First-principles data

Task: estimate the r²SCAN+rVV10 result for a surface Mo atom (bonded to 10 Mo, and to C and 2 O of the adsorbate; 0.1 Å above the adsorbate-free surface's top heavy atom) beside intact adsorbed CO2 on pristine Mo(110) (adsorbate coverage of 0.89 per nm²) (remark: at best metastable, as a reacted form is lower).
Answer: shortest bond length Mo-Mo 2.70 Å, longest bond length Mo-Mo 3.19 Å, bond length Mo-C (to the adsorbate) 2.22 Å and bond length Mo-O (to the adsorbate) 2.27 Å